Formula	Symmetry	System	Method	Remark	ΔEf [eV per atom]	measured
Ir2Pt	I4/mmm	-	PET-MAD-S 1.6 (machine-learned potential)	-	0.05	-
Nb3Co2RuSi3	Amm2	-	DFT (PBEsol)	-	-0.70	-
Ni2AuIn	P6mm	-	DFT (PBEsol)	-	-0.01	-
Ir4Bi3AsS4	R3	-	PET-OMAD-S (machine-learned potential)	-	-0.36	-
ZrSHCl	R3m	2D sheet, 1 monolayer	PET-OMat-S+D3(BJ) (machine-learned potential)	-	-1.46	-
ScTlGeCl6	P312	-	DFT (r2SCAN)	-	-1.65	-
WMoSiGe3	Cm	-	vdW-DF3-opt2	doubtful: it includes the strain energy of another functional's geometry	-0.12	-
Ta2Pt	I4/mcm	-	DFT (r2SCAN)	-	-0.47	-
YbMgSn	P-62m	-	SevenNet-l3i5 (machine-learned potential)	-	-0.55	-
Hf2SeTe3	Pm	-	rVV10	-	-0.88	-
HfTi2Se	Cmcm	-	DFT (r2SCAN)	-	-0.74	-
Hf3TaFe4	P4/mmm	-	DFT (r2SCAN)	-	-0.10	-
Hf2TaMoSi2	Pmc2_1	-	DFT (PBEsol)	-	-0.78	-
rutile vanadium dioxide	-	-	hybrid DFT (HSE06)	doubtful: it includes the strain energy of another functional's geometry	-2.52	formation enthalpy = -713 kJ/mol, or -2.46 eV/atom (tetragonal)
Au6InBi5	R32	-	r2SCAN+SOC	-	-0.03	-
TbAl2Si2	P-3m1	-	DFT (PBEsol)	-	-0.41	-
Ta4WC5	C2/m	-	DFT (r2SCAN)	-	-0.55	-
Cu4Al4TeSe3S4	P1	-	PET-MAD-S 1.6+D3(BJ) (machine-learned potential)	-	-0.81	-
Nb8Ru	I4/mmm	-	DFT (r2SCAN)	-	-0.13	-
La3MnInS7	P6_3	-	DFT (r2SCAN)	not the ground state	-1.95	-
MgLa2HfO6	R-3	-	hybrid DFT (HSE06)	-	-3.44	-
Sc2TiNbGe2	P-4m2	-	DFT (PBEsol)	-	-0.75	-
Cs2NbSeCl5	I4mm	-	GAM	-	-1.46	-
Ti3W3Al2C4	P3m1	-	DFT (r2SCAN)	-	-0.48	-